Calculated properties

We ran GGA-PBEsol on tetragonal Ti2MnCo (No. 123) and found that its average DOS within approximately ±0.2 eV of the Fermi level is 0.473 states/eV per atom and its ⟨v_F⟩ is 2.562 10⁵ m/s.

When trigonal Pt2Si3C3Sn2 (No. 156) is calculated with r²SCAN, the average DOS within approximately ±0.2 eV of the Fermi level is 0.260 states/eV per atom.

When antiperovskite MgCCo3 is calculated with GGA-PBE, the average DOS within approximately ±0.2 eV of the Fermi level is 0.637 states/eV per atom, the spin polarization P close to the Fermi level is -48.34 % and the maximum spin magnetic moment on a single atom is 0.367 μ_B.

We ran GGA-PBEsol on rhombohedral Hf3Zr2B4N (No. 160) and found that its average DOS within approximately ±0.2 eV of the Fermi level is 0.363 states/eV per atom.

When NbW2S6 (P-3m1) (at 3 GPa) is calculated with LDA+SOC, the average DOS within approximately ±0.2 eV of the Fermi level is 0.450 states/eV per atom.

We ran DFT-LDA on cubic LiRhIn2 (No. 225) and found that its average DOS within approximately ±0.2 eV of the Fermi level is 0.361 states/eV per atom, its ⟨v_F⟩ is 9.151 10⁵ m/s, its arithmetic mean of the Voigt and Reuss shear moduli is 43.48 GPa, its E_Hill is 115.6 GPa, its c11 is 137.8 GPa and its c12 is 100.9 GPa.

We ran r²SCAN on tetragonal RhPtAl2 (No. 123) and found that its average DOS within approximately ±0.2 eV of the Fermi level is 0.383 states/eV per atom and its ⟨v_F⟩ is 6.144 10⁵ m/s.

We ran GGA-PBEsol on Y3Cu2 (P63/m) and found that its average DOS within approximately ±0.2 eV of the Fermi level is 1.171 states/eV per atom.

When Ti2IrPdSi4 (Pm) (+0.75% uniaxial strain along [010]) is calculated with r²SCAN, the average DOS within approximately ±0.2 eV of the Fermi level is 0.478 states/eV per atom, the E_strained − E_unstrained is 0.255 meV per atom and the applied uniaxial stress (σ > 0 for tension) is 0.857 GPa.

When W2C (P-31m) (+3% biaxial strain in the (0001) plane, other dimensions held) is calculated with DFT-LDA, the average DOS within approximately ±0.2 eV of the Fermi level is 0.632 states/eV per atom.

We ran GGA-PBEsol on orthorhombic Ta2AsP (No. 44) (+0.8% biaxial strain parallel to (100)) (remark: doubtful: the k-mesh, or the interpolation on it, may be too coarse) and found that its average DOS within approximately ±0.2 eV of the Fermi level is 0.138 states/eV per atom.

When delta-WN (+1.2% [1-100] uniaxial strain) is calculated with GGA-PBE, the average DOS within approximately ±0.2 eV of the Fermi level is 0.532 states/eV per atom, the ⟨v_F⟩ is 6.860 10⁵ m/s, the E_strained − E_unstrained is 2.497 meV per atom and the applied uniaxial stress (σ > 0 for tension) is 6.163 GPa.

We ran DFT-LDA on rutile TaO2 (P42/mnm) and found that its average DOS within approximately ±0.2 eV of the Fermi level is 0.395 states/eV per atom.

When hexagonal CuC6 (No. 191) is calculated with DFT-LDA, the average DOS within approximately ±0.2 eV of the Fermi level is 0.260 states/eV per atom.

We ran GGA-PBE on TaTiCN (R3m) and found that its average DOS within approximately ±0.2 eV of the Fermi level is 0.329 states/eV per atom and its ⟨v_F⟩ is 6.796 10⁵ m/s.

We ran r²SCAN on trigonal TaMoSSe3 (No. 156) and found that its average DOS within approximately ±0.2 eV of the Fermi level is 0.415 states/eV per atom.

We ran GGA-PBEsol on C15 CaRh2 (under an applied pressure of 10 GPa) and found that its average DOS within approximately ±0.2 eV of the Fermi level is 0.986 states/eV per atom.

When orthorhombic Ta2NbC3 (No. 71) (+5.4% shear, axes [100] and [010]) is calculated with GGA-PBE, the average DOS within approximately ±0.2 eV of the Fermi level is 0.322 states/eV per atom, the E_strained − E_unstrained is 17.45 meV per atom and the shear component of the stress tensor is 9.307 GPa.

We ran SCAN on hexagonal NiSi (No. 194) and found that its average DOS within approximately ±0.2 eV of the Fermi level is 0.418 states/eV per atom and its ⟨v_F⟩ is 7.502 10⁵ m/s.

We ran PBE+D3(BJ) on Ta2PbS6 (C2/m) and found that its average DOS within approximately ±0.2 eV of the Fermi level is 0.240 states/eV per atom.

We ran SCAN on rhombohedral CoNiSi4 (No. 166) (-2% biaxial strain parallel to (0001)) and found that its average DOS within approximately ±0.2 eV of the Fermi level is 0.165 states/eV per atom.

When cubic CoCuAl (No. 216) (+1.5% biaxial strain parallel to (111), zero out-of-plane strain) is calculated with PW91, the average DOS within approximately ±0.2 eV of the Fermi level is 1.206 states/eV per atom, the ⟨v_F⟩ is 2.372 10⁵ m/s, the spin polarization P close to the Fermi level is -56.27 % and the maximum spin magnetic moment on a single atom is 1.037 μ_B.

When monoclinic Co2PtAl4 (No. 8) is calculated with r2SCAN+rVV10, the average DOS within approximately ±0.2 eV of the Fermi level is 0.299 states/eV per atom, the spin polarization P close to the Fermi level is -20.78 % and the maximum spin magnetic moment on a single atom is 1.108 μ_B.

When orthorhombic NiRh2Al5 (No. 25) is calculated with GGA-PBEsol, the average DOS within approximately ±0.2 eV of the Fermi level is 0.394 states/eV per atom.

We ran GGA-PBE on PtPdAu6 (P4/mmm) (-1.2% biaxial strain in the (001) plane) and found that its average DOS within approximately ±0.2 eV of the Fermi level is 0.427 states/eV per atom and its mean in-plane stress (negative in compression) is -1.015 GPa.

We ran GGA-PBE on orthorhombic Ni2GeSi (No. 26) (uniaxially strained by -1.5% along [010], zero transverse strain) and found that its average DOS within approximately ±0.2 eV of the Fermi level is 0.288 states/eV per atom, its E_strained − E_unstrained is 1.778 meV per atom and its applied uniaxial stress (σ > 0 for tension) is -3.134 GPa.

We ran GGA-PBE on rhombohedral PdAu (No. 166) (remark: doubtful) and found that its average DOS within approximately ±0.2 eV of the Fermi level is 0.629 states/eV per atom.

When orthorhombic MnSnBi (No. 69) (-1.5% biaxial strain parallel to (010)) is calculated with GGA-PBE, the average DOS within approximately ±0.2 eV of the Fermi level is 0.604 states/eV per atom, the spin polarization P close to the Fermi level is -15.86 %, the maximum spin magnetic moment on a single atom is 3.150 μ_B, the E_strained − E_unstrained is 3.818 meV per atom and the mean in-plane stress (negative in compression) is -1.664 GPa.

We ran GGA-PBE on rhombohedral TiNb4C2N3 (No. 166) (under an applied pressure of 5 GPa) (remark: doubtful) and found that its average DOS within approximately ±0.2 eV of the Fermi level is 0.390 states/eV per atom.

When rhombohedral Hg2PF (No. 160) (under an applied pressure of 4.5 GPa) is calculated with GGA-PBE, the average DOS within approximately ±0.2 eV of the Fermi level is 0.174 states/eV per atom.

When a sheet of TaSe2 (-2% uniaxial strain in its plane, at right angles to a shortest lattice vector) is calculated with GGA-PBE, the average DOS within approximately ±0.2 eV of the Fermi level is 0.792 states/eV per atom, the E_strained − E_unstrained is 3.680 meV per atom and the uniaxial membrane stress (negative in compression) is -1.753 N/m.

When CoPt2Cu2 (R3m) (+1.5% uniaxial strain along [11-20]) is calculated with GGA-PBEsol, the average DOS within approximately ±0.2 eV of the Fermi level is 0.786 states/eV per atom, the spin polarization P close to the Fermi level is -53.59 %, the maximum spin magnetic moment on a single atom is 1.794 μ_B, the E_strained − E_unstrained is 2.404 meV per atom and the applied uniaxial stress (σ > 0 for tension) is 3.781 GPa.